With r²SCAN, we obtain for VPd12Ga3 in P4/mmm a Ga 4p orbital occupancy per atom of 1.9 and a centre of gravity of the occupied Ga 4p states with respect to the Fermi energy of -3.84 eV.

Calculations on ScTiSnC in P6₃mc, no. 186 with r²SCAN yield an optical dielectric constant (real part, 633 nm) of 1.5 and an ε″(633 nm) of 22.